- zinc-blende BeS: GGA-PBEsol Poisson's ratio (Hill average) 0.222, longitudinal speed of sound in a polycrystal 8.771 km/s, transverse speed of sound in a polycrystal 5.241 km/s, elastic Debye temperature 713.5 K
- Bi₂S₃, two-dimensional (2D) nanosheet, -1% biaxial strain in its plane: r²SCAN electron effective mass 0.16 m_e
- Pt2SSe3, sheet, +1.2% biaxial strain in its plane: GFN1-xTB (tight binding) energy relative to the unstrained cell 2.474 meV/atom, mean in-plane stress, positive in tension 0.829 N/m
- CuAlO₂ (space group I4̄2d), +2.4% biaxial strain in the (001) plane, other dimensions held: GGA-PBEsol mean in-plane stress, positive in tension 6.641 GPa